Formula	Symmetry	System	Theory	Lattice constant a [Å]	Lattice constant b [Å]	Lattice constant c [Å]	Density [g/cm³]	Mean distance to the nearest neighbour [Å]	Shortest distance from Co to its first shell of neighbours [Å]
Ba2Mn2FeCoP4	C222	at 9 GPa	DFT-r2SCAN	5.298	11.80	5.299	6.248	2.377	2.178